DFT results

1. arsenic incorporated in the film on the Si site surrounded by 7 Ti and 2 Si atoms (site 23) in wide sample 7 of silicon contacted with amorphous Ti$_{0.50}$Si$_{0.50}$: HSE06 with spin–orbit coupling segregation energy from the bulk -0.33 eV, shift of the electron barrier 0.004 eV